Q: What does HSE06 give for orthorhombic InAsSe (Pbam, #55)?
A: The net spin moment is 0.00 Bohr magnetons per atom.

Task: estimate the r2SCAN result for Li2HgSnTe4 (I-42m).
Answer: net spin moment 0.00 Bohr magnetons per atom

Task: estimate the r2SCAN result for trigonal Pr2O2Se (P-3m1, #164) (remark: 4f moments left out).
Answer: net spin moment 0.00 Bohr magnetons per atom

Task: estimate the r2SCAN+rVV10 result for HgAs2 (P-3m1).
Answer: net spin moment 0.00 Bohr magnetons per atom

Q: What does r2SCAN give for hexagonal BaSn3 (P63/mmc, #194)?
A: The net spin moment is 0.00 Bohr magnetons per atom.

Q: What does r2SCAN+rVV10 give for HgCd2Te2Se (Cmc21)?
A: The net spin moment is 0.00 Bohr magnetons per atom.

Task: estimate the PBEsol result for DyCoSn (Pnma) (remark: 4f moments left out; the magnetic order is undecided).
Answer: net spin moment 0.00 Bohr magnetons per atom

Q: What does r2SCAN give for monoclinic Pd2SnAs (P21/c, #14)?
A: The net spin moment is 0.00 Bohr magnetons per atom.

Q: What does r2SCAN+U give for TaO2F (C2/c)?
A: The net spin moment is 0.00 Bohr magnetons per atom.

Task: estimate the r2SCAN result for Ca2MgWO6 (P21/c).
Answer: net spin moment 0.00 Bohr magnetons per atom

Q: What does r2SCAN+U give for triclinic Fe2GeO5 (P-1, #2)?
A: The net spin moment is 0.00 Bohr magnetons per atom.

Task: estimate the r2SCAN+D4 result for trigonal Sb4SiTe7 (P-3m1, #164).
Answer: net spin moment 0.00 Bohr magnetons per atom

Q: What does r2SCAN+rVV10 give for orthorhombic Ba3CeS7 (Imm2, #44)?
A: The net spin moment is 0.00 Bohr magnetons per atom.

Task: estimate the r2SCAN result for rhombohedral Tl2In17 (R-3m, #166).
Answer: net spin moment 0.00 Bohr magnetons per atom

Task: estimate the r2SCAN result for hexagonal CaHg2 (P6/mmm, #191).
Answer: net spin moment 0.00 Bohr magnetons per atom

Task: estimate the r2SCAN result for orthorhombic Zr2AlGe (Amm2, #38).
Answer: net spin moment 0.00 Bohr magnetons per atom